DFT results

* amorphous InGaZnO4 (a-InGaZnO4), O atom (bonded to 4 In at 2.09 to 2.20 Å), defect-free, quenched sample 2: r²SCAN (remark: such values missed their lab check; a learned potential made the glass) quadrupole coupling C_Q of ¹⁷O -1.70 MHz, field-gradient asymmetry η 0.84